First-principles data

optPBE-vdW predicts that a neutral H interstitial defect in La₂CoZnBi [P4/mmm, tetragonal] (30-atom cell, from the pure elements) (remark: doubtful: it includes the strain energy of another functional's geometry) has a formation energy of 0.34 eV. vdW-DF gives a neutral Cd vacancy (site 1 of 2) in CdSnO2 [Pmm2] (24-atom cell) (remark: doubtful: a label or description may not fit the structure that was computed) a calculated gap between filled and empty levels of 0.000 eV. PBEsol predicts that As on the S site (next to 6 Mg) in ordered Mg₀.₇₅Cd₀.₁₂₅Zn₀.₁₂₅S [P4/mmm, tetragonal] (1 in 16) (remark: doubtful) has a net spin moment of the cell of 0.349 μB and a largest spin moment on one atom of 0.141 μB. HSE06 predicts that the (110) surface of Ba2SrCa [P4mm] (6.8 Å film) (remark: doubtful) has a density of states within about 0.2 eV of the Fermi level of 1.224 states/eV per atom. r2SCAN predicts that Ti₂CrN₃ [C2/m, monoclinic] has a lattice constant a of 12.89 Å, a lattice constant b of 2.994 Å, a lattice constant c of 5.908 Å and a β of the conventional cell of 102.6 °. EAM (force field) gives Ta₆MoW₄Co [Imm2, orthorhombic] a volume of 16.5 Å³ per atom. PBEsol gives a (10-10) slab of LaAg₃Zn₂ [P6₃/mmc, hexagonal] (7.9 Å film) (remark: doubtful: the cells may differ in a second way, such as a distortion that only some of them made, so their differences needn't come from the stated change) a density of states within about 0.2 eV of the Fermi level of 0.437 states/eV per atom. r2SCAN predicts that Ag on the Au site in CaMg₂Au₂ [P2/m, monoclinic] (1 in 12) has a lattice constant a of 4.201 Å, a lattice constant b of 6.319 Å, a lattice constant c of 4.211 Å, a mean distance from the doped site to its 5 nearest neighbours of 2.788 Å and a change in volume per atom of 0.344 %. PBEsol gives the (010) surface of Ru5Rh [Cm] (4.0 Å film) a calculated band gap of 0.00 eV. HSE06 predicts that vanadium on the Ta site (next to 8 Mo and 6 Ta) in Ta₃Mo₅ [I4mm, tetragonal] (1 in 12) has a density of states within about 0.4 eV of the Fermi level of 0.437 states/eV per atom. LDA gives Cu₆AsPS₄Se₄ [Amm2, orthorhombic] (remark: doubtful: it includes the strain energy of another functional's geometry) an energy of mixing from Cu3AsS2Se2 and Cu3PS2Se2 in the Fmm2 structure of 4.851 meV/atom. SG4 gives a (100) slab of InAl₂NP₂ [Imm2, orthorhombic] (5.6 Å film) an ionization energy of 5.31 eV.